First-principles data

We ran r2SCAN+rVV10 on an m-ZrO2 (111) slab in vacuum (P21/c, 6 cation layers) (no adsorbates, 1 Ti_Zr per 49 Å² supercell, dopants in the second cation plane) (remark: not checked against measurements; the k-mesh can miss a band edge) and found that its vacuum level on the side nearer the dopants minus the valence band edge energy is 7.11 eV, its ionisation energy of the far face is 6.98 eV, its depth of the conduction band minimum below the vacuum level of the face near the dopants is 3.68 eV, its electron affinity Eea of the film face away from the dopants is 3.55 eV and its calculated electronic band gap (counting any surface states) is 3.4 eV.

We ran r2SCAN+rVV10 on an unsupported 6-cation-layer (001) slab cleaved from ferroelectric o-Hf0.5Zr0.5O2 (Pca21) (polar axis ∥ c, Hf–Zr alternating planes, 1×2 cell, 2(OH⁻ on +P face + H⁺ on −P face), 1 Ba on Hf and 1 V_O per 53 Å² cell, dopants at the +P surface, in its outermost cation layer) (remark: not checked against measurements; includes a lasting rearrangement of the host; sensitive to the arrangement of H; the k-mesh can miss a band edge) and found that its ionisation energy of the positively polarised face is 6.76 eV, its IE of the P⁻ face is 5.56 eV, its Eea (positively polarised face) is 2.88 eV, its χ (P⁻ surface) is 1.68 eV and its calculated electronic band gap (counting any surface states) is 3.9 eV.

When a freestanding (001)-oriented antipolar Pbca Hf0.5Zr0.5O2 thin film with a thickness of 2 cation layers (indexed with a = 10.0 Å, b = 5.2 Å, c = 5.1 Å, alternating Hf/Zr layers, no adsorbates) is calculated with one-shot HSE06 on r2SCAN+rVV10 orbitals and geometries (remark: not checked against measurements; the film left that phase as it relaxed, and what it became depends on the search; the k-mesh can miss a band edge), the ionisation energy (mean of both faces) is 8.88 eV, the electron affinity χ (two-surface average) is 2.55 eV and the calculated electronic band gap (counting any surface states) is 6.3 eV.

We ran one-shot HSE06 on r2SCAN+rVV10 orbitals and geometries on an m-ZrO2 (-111) slab in vacuum (P21/c, 6 cation layers) (2×1 cell, bare, 2 Al_Zr + 1 V_O per 89 Å² cell, dopants in the second cation layer) (remark: not checked against measurements; the k-mesh can miss a band edge) and found that its vacuum level on the side nearer the dopants minus the valence band edge energy is 7.39 eV, its ionisation energy of the far face is 7.60 eV, its depth of the conduction band minimum below the vacuum level of the face near the dopants is 2.30 eV, its electron affinity Eea of the film face away from the dopants is 2.50 eV and its calculated electronic band gap (counting any surface states) is 5.1 eV.

We ran one-shot HSE06 on r2SCAN+rVV10 orbitals and geometries on an unsupported 10-cation-layer slab model of the rutile (P42/mnm) TiO2 (001) surface (2×2 surface cell of 84 Å², each face with 2 units of 3 O exchanged for 2 N) (remark: not checked against measurements; the k-mesh can miss a band edge) and found that its ionization energy (IE) on the side with the higher vacuum energy is 6.38 eV and its ionization energy (IE) on the side with the lower vacuum energy is 5.96 eV.

We ran r2SCAN+rVV10 on a freestanding (112)-oriented tetragonal HfO2 (P42/nmc) thin film with a thickness of 8 cation layers (indexed with a = 3.6 Å, b = 3.6 Å, c = 5.2 Å, coverage of 2 H2O per 36 Å² on each surface) (remark: not checked against measurements; it may have no barrier to the lower form; sensitive to the arrangement of H; only metastable; the k-mesh can miss a band edge) and found that its ionisation energy (mean of both faces) is 6.97 eV, its electron affinity χ (two-surface average) is 1.62 eV and its calculated electronic band gap (counting any surface states) is 5.3 eV.